Computed values

We ran r2SCAN meta-GGA on Hf2Pd3Si4 [P-3m1] and found that its formation energy per atom is -0.29 eV per atom.

We ran PET-OMat-S (machine-learned potential) on Al₃PtTi₂ [Cmmm] and found that its formation energy per atom is -0.66 eV per atom.

When AgH₄C₂N₃O₂ [P2₁/c] is calculated with rVV10, the formation energy per atom is -0.42 eV per atom.

We ran DFT-LDA on S₆SnTiZr [R3] (remark: doubtful: it includes the strain energy of another functional's geometry) and found that its formation energy per atom is -1.23 eV per atom.

We ran PET-MAD-S 1.6 (machine-learned potential) on Mo₂Se₃Te₃Ti [Cm] (remark: doubtful: it includes the strain energy of another functional's geometry) and found that its formation energy per atom is -0.63 eV per atom.

When TaPt5 [C2/m] is calculated with BLYP, the formation energy per atom is -0.53 eV per atom.

We ran HSE06 hybrid DFT on manganese disulfide [P-3m1] (remark: doubtful: it includes the strain energy of another functional's geometry) and found that its formation energy per atom is -0.49 eV per atom. In the lab, MnS2 (Pa-3) shows a formation enthalpy of -224 kJ/mol (298 K).

When SrNi2SiGe [I4mm] is calculated with HSE06 hybrid DFT, the formation energy per atom is -0.50 eV per atom.